When Ti3Ir2In3 in P-62m, no. 189 is calculated with r²SCAN (remark: doubtful), the room-temperature resistivity is 59.0 uOhm cm.

We ran optB88-vdW on BaPdAs2 in Cmcm, no. 63 (remark: doubtful: it includes the strain energy of another functional's geometry) and found that its formation energy from the elements is -0.77 eV atom⁻¹.

When In3GaP3As in Amm2, no. 38 (+1% biaxial strain parallel to (001)) is calculated with GW (G0W0@r²SCAN), the theoretical E_gap is 1.16 eV.

We ran PET-OMat-S (machine-learned potential) on SrMgZnGa2 in I-4m2, no. 119 and found that its polycrystalline shear modulus in the Voigt-Reuss-Hill approximation is 24.25 GPa, its Hill-averaged Young's modulus is 60.88 GPa, its elastic tensor component C11 is 64.73 GPa, its elastic tensor component C12 is 25.23 GPa, its elastic tensor component C13 is 32.74 GPa and its elastic tensor component C33 is 62.89 GPa.

When Rb2AuCl in Fm-3m, no. 225 is calculated with r²SCAN, the theoretical E_gap is 3.73 eV.

We ran HSE06 on HfRuN in P4/nmm, no. 129 and found that its frequency of the lowest Γ-point optical mode (negative values denote imaginary frequencies) is 119.9 cm^-1.

When AuCu4In3 in Pmm2, no. 25 is calculated with r²SCAN+SOC (remark: doubtful: it includes the strain energy of another functional's geometry), the formation energy from the elements is 0.05 eV atom⁻¹.

When GaIn2B2N5 in Cm is calculated with r²SCAN+D3(BJ) (remark: doubtful: it includes the strain energy of another functional's geometry), the formation energy from the elements is -0.35 eV atom⁻¹.